Compound; System; Theory; Nearest-neighbour distance d_NN of Rh (neighbour: O), charge -3 [Å]; Rh displacement from the ideal lattice site, charge state -3 [Å]
ferroelectric orthorhombic zirconium oxide; substitutional Rh impurity at the Zr site; DD-RSH-CAM; 1.99; 0.98